First-principles data

SnCrRh$_2$ (space group No. 139) by r²SCAN => first-neighbor distance r(Rh–Cr) 2.73 angstrom, first-neighbor distance r(Rh–Sn) 2.73 angstrom
monoclinic CaBiMnO5 (space group #14) by r2SCAN+U => first-neighbor distance r(Mn–O) 1.67 angstrom, first-neighbor distance r(Bi–O) 2.12 angstrom, first-neighbor distance r(Ca–O) 2.31 angstrom
PuGeF7 (space group P21) by r²SCAN => first-neighbor distance r(Ge–F) 1.79 angstrom, first-neighbor distance r(Pu–F) 2.27 angstrom
ZnAgPdSr (space group No. 160) by r²SCAN => first-neighbor distance r(Pd–Zn) 2.60 angstrom, first-neighbor distance r(Ag–Zn) 2.69 angstrom, first-neighbor distance r(Sr–Ag) 3.16 angstrom
LaNbSn3 (space group P63/mmc) by r²SCAN => first-neighbor distance r(Nb–Sn) 2.81 angstrom, first-neighbor distance r(La–Sn) 3.48 angstrom
UCaRbCl$_6$ (space group No. 163) by r2SCAN+U => first-neighbor distance r(Ca–Cl) 2.74 angstrom, first-neighbor distance r(U–Cl) 2.78 angstrom, first-neighbor distance r(Rb–Cl) 3.32 angstrom
YCoZn (space group Pnma) by r²SCAN => first-neighbor distance r(Co–Zn) 2.51 angstrom, first-neighbor distance r(Y–Co) 2.86 angstrom
Sn$_2$ZnLu (space group No. 129) by r²SCAN => first-neighbor distance r(Zn–Sn) 2.79 angstrom, nearest-neighbour spacing d(Sn–Sn) 3.03 angstrom, first-neighbor distance r(Lu–Sn) 3.10 angstrom
IrLaCa$_2$Ba (space group No. 123) by r²SCAN => first-neighbor distance r(La–Ir) 2.76 angstrom, first-neighbor distance r(Ca–Ir) 2.92 angstrom, first-neighbor distance r(Ba–Ca) 4.02 angstrom
Ga$_{10}$Mg$_2$Ca (space group No. 69) by r²SCAN => nearest-neighbour spacing d(Ga–Ga) 2.67 angstrom, first-neighbor distance r(Mg–Ga) 2.82 angstrom, first-neighbor distance r(Ca–Ga) 3.24 angstrom
HgPbCs$_2$F$_6$ (space group No. 225) by r²SCAN => first-neighbor distance r(Hg–F) 2.30 angstrom, first-neighbor distance r(Pb–F) 2.40 angstrom, first-neighbor distance r(Cs–F) 3.33 angstrom
In$_8$PdSr$_2$ (space group No. 123) by r²SCAN => first-neighbor distance r(Pd–In) 2.82 angstrom, nearest-neighbour spacing d(In–In) 2.99 angstrom, first-neighbor distance r(Sr–In) 3.34 angstrom
monoclinic Sr2CaYS4 (space group #10) by r²SCAN => first-neighbor distance r(Y–S) 2.80 angstrom, first-neighbor distance r(Ca–S) 2.85 angstrom, first-neighbor distance r(Sr–S) 2.96 angstrom
Ni$_7$CrAs$_2$Te$_2$ (space group No. 139) by r²SCAN => first-neighbor distance r(Ni–As) 2.31 angstrom, first-neighbor distance r(Cr–Ni) 2.51 angstrom, nearest-neighbour spacing d(Ni–Ni) 2.51 angstrom, first-neighbor distance r(Ni–Te) 2.57 angstrom
Na$_3$MoO$_7$I (space group No. 2) by r²SCAN => first-neighbor distance r(Mo–O) 1.76 angstrom, first-neighbor distance r(I–O) 1.81 angstrom, first-neighbor distance r(Na–O) 2.27 angstrom
Ga$_2$Co$_{15}$Ce$_2$ (space group No. 166) by r²SCAN => nearest-neighbour spacing d(Co–Co) 2.38 angstrom, first-neighbor distance r(Co–Ga) 2.53 angstrom, first-neighbor distance r(Ce–Co) 2.86 angstrom
Ca3RhCu3 (space group C2/m) by r²SCAN => nearest-neighbour spacing d(Cu–Cu) 2.40 angstrom, first-neighbor distance r(Rh–Cu) 2.45 angstrom, first-neighbor distance r(Ca–Cu) 2.92 angstrom
AlLa$_4$Ge (space group No. 216) by r²SCAN => first-neighbor distance r(La–Ge) 3.04 angstrom, nearest-neighbour spacing d(Al–Al) 3.06 angstrom, first-neighbor distance r(La–Al) 3.41 angstrom
AlZn$_3$Ba$_3$ (space group No. 63) by r²SCAN => first-neighbor distance r(Zn–Al) 2.66 angstrom, nearest-neighbour spacing d(Zn–Zn) 2.72 angstrom, first-neighbor distance r(Ba–Zn) 3.34 angstrom
CuAgF$_4$ (space group No. 140) by r²SCAN => first-neighbor distance r(Cu–F) 1.79 angstrom, first-neighbor distance r(Ag–F) 2.43 angstrom
C$_2$H$_2$BF$_3$IN (space group No. 14) by r2SCAN+rVV10 => first-neighbor distance r(C–H) 1.09 angstrom, first-neighbor distance r(C–N) 1.15 angstrom, first-neighbor distance r(B–F) 1.37 angstrom, first-neighbor distance r(C–I) 2.15 angstrom
PtRbH$_2$Cl$_8$ (space group No. 2) by r2SCAN+rVV10 => first-neighbor distance r(H–Cl) 1.32 angstrom, first-neighbor distance r(Pt–Cl) 2.31 angstrom, first-neighbor distance r(Rb–Cl) 3.31 angstrom
SmNi9In2 (space group P4/mbm) by r²SCAN => nearest-neighbour spacing d(Ni–Ni) 2.36 angstrom, first-neighbor distance r(Ni–In) 2.61 angstrom, first-neighbor distance r(Sm–Ni) 3.01 angstrom
Sr2AuIn8 (space group P4/mmm) by r²SCAN => first-neighbor distance r(Au–In) 2.89 angstrom, nearest-neighbour spacing d(In–In) 3.11 angstrom, first-neighbor distance r(Sr–In) 3.34 angstrom